fluorinated monoclinic HfO₂(-111) surface at a F coverage of 18.3 nm⁻², reaction Hf* + CH3CN(g) → Hf(CH3CN)* at a top Hf atom (originally bonded to 6 F; already out on the surface, 6.3 Å from its lattice site), rebuilt surface geometry, in-plane cell area 1.31 nm²; RPBE//r²SCAN+rVV10 (remark: not checked against measurements; the surface has many rebuilt forms, and lower ones may exist; the surface is metastable, as it has a lower form); reaction energy of ligand uptake 0.32 eV